Calculated properties

S at the Σ7(321)[1̄11] symmetric tilt GB in bcc Mo, 1.08 solute atoms per nm²; RPBE (remark: the same calculation in r2SCAN missed its lab check); minimum segregation energy over all sites, relative to the most stable bulk Mo site (negative if bound) -2.19 eV